Calculated properties

Calculations on the reaction H2O* + Cl* → HCl* + OH* on Si-terminated hexagonal MoSi2(10-11) with rev-vdW-DF2 (remark: not checked against measurements) yield a ΔE_rxn (species adsorbed separately) of 0.33 eV. With optB88-vdW//r²SCAN+rVV10, we obtain for the reaction MoOCl4 → MoOCl3* + Cl* (opening one of the surface's Si-O bonds) on amorphous SiO2 with Si-bound CH3 groups at an areal density of 4.1 nm⁻² (simulation cell cross-section 1.45 nm²) (remark: not checked against measurements; may include the release of crowding strain; one patch of a glass that a learned potential made; the slab may have a lower form) a reaction energy to the adsorbed products, relative to the separated reactants of 0.28 eV. With HSE06-D3(BJ)//r²SCAN+rVV10, we obtain for the reaction Si2H5* → SiH(SiH3)* + H* (decomposition of an adsorbed fragment; the group's H moves to a surface Si atom that is three or more bonds from its site, and its Si atom bonds to a surface Si atom that is bonded to its site) at the two atoms of one dimer (Si-Si2H5 and Si-H) on otherwise clean Si0.5Ge0.5(001)-2×1 with its in-plane lattice constant fixed to that of Si (strain −2.0%) (periodic surface cell, 2.36 nm²) (remark: not checked against measurements; one random arrangement of the alloy) a reaction energy (ΔE_rxn) of 0.38 eV. With optB88-vdW//r²SCAN+rVV10, we obtain for the reaction [C4H7O]* + MoOCl4 → Cl* + [C4H7O]MoOCl3* at a full inhibitor layer of butanal (bound by butanal → C4H7O* + ½ H2; 4.0 per nm²) on bare (110) face of tungsten (simulation cell cross-section 1.48 nm²) (remark: not checked against measurements) a reaction energy to the adsorbed products, relative to the separated reactants of -1.55 eV. With optB88-vdW//r²SCAN+rVV10, we obtain for the reaction Mo(CO)6 → Mo(CO)5* + CO at a full inhibitor layer of (dimethylamino)dimethyl(octyl)silane (bound by SiMe2(nOct)(NMe2) + H* → SiC10H23* + C2H7N; 2.7 per nm²), less one molecule per cell, on a-Al2O3 slab with 7.2 surface OH per nm² (simulation cell cross-section 1.11 nm²) (remark: not checked against measurements; one patch of a glass that a learned potential made; the separated products may be too high; the slab has a lower form) an overall reaction energy, separated reactants to separated products of 0.85 eV. Calculations on the reaction [C6H17N2Si]* + Ru(tmm)(CO)3 → [C6H17N2Si]Ru(tmm)(CO)2* + CO (Ru(tmm)(CO)3 = tricarbonyl(trimethylenemethane)ruthenium) at a full inhibitor layer of bis(dimethylamino)dimethylsilane (bound by SiMe2(NMe2)2 → SiC6H17N2* + ½ H2; 1.9 per nm²) on bare (0001) face of ruthenium (simulation cell cross-section 1.57 nm²) with r²SCAN+rVV10 (remark: not checked against measurements) yield a reaction energy to the adsorbed products, relative to the separated reactants of 0.84 eV and an overall reaction energy, separated reactants to separated products of 0.87 eV. With r²SCAN+rVV10//rev-vdW-DF2, we obtain for dissociation of adsorbed SiFI into adsorbed SiF and an adsorbed I atom on Ni-terminated δ-Ni2Si(100) (axes b < a < c) (remark: not checked against measurements; an adsorbate has partly split) a ΔE_rxn (species adsorbed separately) of -0.10 eV. With rev-vdW-DF2, we obtain for the surface step RhCl(PF3)2* + Al* → Rh(PF3)2* + AlCl* on the (211) face of rhodium (remark: this method puts whole depositions too far uphill; a bond is so stretched that an adsorbate may be little more than its pieces) a ΔE_rxn (species adsorbed separately) of -0.51 eV. With r²SCAN+rVV10//rev-vdW-DF2, we obtain for SiH3N(CH3)2(a) → SiH2N(CH3)2(a) + H(a) on the Mo(111) facet (remark: not checked against measurements) a ΔE_rxn (species adsorbed separately) of -1.81 eV. Calculations on the reaction O-H* + Hf(NMe2)4 → O-Hf(NMe2)3* + HNMe2 (Hf(NMe2)4 = tetrakis(dimethylamido)hafnium) at a full inhibitor layer of 2,2,6,6-tetramethyl-3,5-heptanedione (enol) (bound by Hthd + OH* → C11H19O2* + H2O; 1.7 per nm²) on amorphous HfO2 with 6.7 OH per nm² (1.19 nm² cell) with ωB97M-V//r²SCAN+rVV10 (remark: not checked against measurements; a surface atom is drawn up, over an unknown barrier; one patch of a glass that a learned potential made) yield a reaction energy to the adsorbed products, relative to the separated reactants of 0.12 eV and an overall reaction energy, separated reactants to separated products of 0.14 eV. Calculations on dissociation of adsorbed SiH4 into SiH3* and H* on Si-terminated NbSi2(10-12) with r²SCAN+rVV10//rev-vdW-DF2 (remark: not checked against measurements) yield a ΔE_rxn (species adsorbed separately) of -0.61 eV. With rev-vdW-DF2, we obtain for the reaction Ti(N(CH3)2)* + H* → Ti* + HN(CH3)2* on Si/Ti-terminated C54-TiSi2(131) (axes a < b < c) (remark: this method puts whole depositions too far uphill) a ΔE_rxn (species adsorbed separately) of 0.41 eV.